Computed values

| Compound | Case | Functional | Remark | O 1s BE (vs. E_vac of the adsorbate-free surface, one-point calibration to experiment) [eV] | O 1s core-level shift with respect to the substrate line [eV] | O 1s CLS in the initial-state approximation, relative to the substrate peak [eV] | ΔBE_final(O 1s) vs. substrate peak [eV] |
|---|---|---|---|---|---|---|---|
| amorphous HfO₂ with a surface OH density of 6.7 nm⁻² | surface O atom (bonded to 2 Hf, and to S of the adsorbate; accepting an H bond from O; 2.1 Å below the adsorbate-free surface's top heavy atom) beside adsorbed atomic S, adsorbate coverage of 0.84 per nm² | r²SCAN ΔSCF on r²SCAN+rVV10 geometries | its lab check passed, but had no case like this; one small patch, and a learned potential made the glass; a bond of the surface opens | 536.07 | 1.72 | 1.51 | 0.21 |